Crystal & Case & Method & Remark & Result \\
\hline
fcc Cu Σ3(111)[1$\bar{1}$0] symmetrical tilt grain boundary with La solute & substituting for Cu 2.1 Å from the boundary plane, one solute atom per 0.66 nm² & r²SCAN & this method missed its lab check & ΔE$_{seg}$ (bulk Cu substitutional reference, negative = exothermic segregation) 0.16 eV \\
Ga at the Cu(111)/Ta$_{2}$N(0001) coincidence interface (trigonal Ta$_{2}$N, Ta-terminated) & one solute atom per 0.72 nm², matched at 13:9 surface cells, rotated by 13.9°, Ta2N strained by -1.2% and -1.2% & PBEsol & not checked against measurements; an idealized interface, with no sites tried inside the Ta2N & solute segregation energy to the lowest-energy site from a substitutional site in bulk Cu (negative if bound) -0.13 eV \\
Rh at the coincidence interface of Cu(111) with Ru(0001) & one solute atom per 0.72 nm², matched at 13:12 surface cells, rotated by 16.1°, Ru strained by -2.7% and -2.7% & r²SCAN & not checked against measurements; an idealized interface, with no sites tried inside the Ru & solute segregation energy to the lowest-energy site from a substitutional site in bulk Cu (negative if bound) -0.05 eV \\
selenium at the coincidence-lattice interface of copper (111) with the nitrogen-terminated (111) face of TiN & one solute atom per 0.66 nm², matched at 4:3 surface cells, rotated by 30°, TiN strained by -2.4% and -2.4% & PBEsol & not checked against measurements; an idealized interface, with no sites tried inside the TiN & solute segregation energy to the lowest-energy site from a substitutional site in bulk Cu (negative if bound) 0.11 eV \\
phosphorus at the coincidence-lattice interface between Cu(111) and the N-terminated (000$\bar{1}$) face of wurtzite-structure AlN & substituting for Cu 0.9 Å from the interface plane, one solute atom per 0.72 nm², matched at 13:9 surface cells, rotated by 13.9°, AlN strained by -2.2% and -2.2% & r²SCAN & not checked against measurements; an idealized interface, with no sites tried inside the AlN; the cell's two interfaces act on each other across the thin layer & ΔE$_{seg}$ (bulk Cu substitutional reference, negative = exothermic segregation) -0.44 eV \\
Ag at the coincidence interface of Cu(111) with W(110) & substituting for Cu 3.1 Å from the interface plane, one solute atom per 1.11 nm², matched at 10:8 surface cells, rotated by 5.3°, W strained by -0.3% and -2.3% & r²SCAN & not checked against measurements; an idealized interface, with no sites tried inside the W & ΔE$_{seg}$ (bulk Cu substitutional reference, negative = exothermic segregation) -0.07 eV \\
aluminum at the coincidence-lattice interface of copper (111) with the oxygen-terminated (0001) face of α-phase Al$_{2}$O$_{3}$ & most stable interstitial site, one solute atom per 0.72 nm², matched at 13:4 surface cells, rotated by 13.9°, Al2O3 strained by -4.2% and -4.2% & r²SCAN & not checked against measurements; an idealized interface, with no sites tried inside the Al2O3; it has slipped into the other material's first layer; the host has moments that may be an artifact; the boundary rebuilt around the solute & ΔE$_{seg}$ (bulk Cu substitutional reference, negative = exothermic segregation) -5.30 eV \\
Na solute at the Cu(111)∥bcc-Ta(110) CSL interface & substituting for Cu 3.1 Å from the interface plane, one solute atom per 0.78 nm², matched at 14:10 surface cells, rotated by 10.2°, Ta strained by 3.1% and -2.7% & r²SCAN & not checked against measurements; an idealized interface, with no sites tried inside the Ta & ΔE$_{seg}$ (bulk Cu substitutional reference, negative = exothermic segregation) -0.23 eV \\